Computed values

At the HSE06 level, Ga₃BAs₄ (P4̄m2) (cell parameters taken from Ga₃BP₄) shows an average nearest-neighbor distance of 2.244 Å and an average As-site bond length (4 nearest neighbors) of 2.273 Å.